Formula & Space group & Case & Theory & Result \\
\hline
PtNi3Si4 & Pm & +3.38% shear strain between [100] and [010] & DFT-PBE & density of electronic states g(E) within roughly 0.2 eV on either side of the Fermi level 0.304 states/eV per atom; E$_{strained}$ − E$_{unstrained}$ 4.825 meV atom⁻¹; shear stress 3.526 GPa \\
NbTiC$_{2}$ & P4/mmm & +1.5% biaxial strain in the (001) plane & DFT-PBEsol & density of electronic states g(E) within roughly 0.2 eV on either side of the Fermi level 0.329 states/eV per atom; avg. Fermi velocity v$_{F}$ 6.337 10⁵ m/s; E$_{strained}$ − E$_{unstrained}$ 9.732 meV atom⁻¹; mean in-plane stress σ$_{∥}$ (positive = tensile) 9.652 GPa \\